Computed values

[r2SCAN molecular dynamics] TiN(100), N→O substituted (2.8 nm⁻²), from the bare surface, recoil ejection of Ti from the surface, outward normal kick of 8.224 eV, Ti site with 3 Ti-N and 2 Ti-O bonds to the surface, 0.22 Å down from the uppermost atom, 0.71 nm² surface cell at 0 K, one trajectory: greatest force pulling the Ti back = 3.53 eV/Å, rise of the Ti at the greatest force = 1.32 Å, angle of its flight from the normal (as the Ti comes clear) = 26 degrees, kinetic energy of its lateral motion (as the Ti comes clear) = 0.14 eV, kinetic energy of the slab (as the Ti comes clear) = 0.56 eV, largest displacement in the slab (as the Ti comes clear) = 0.24 Å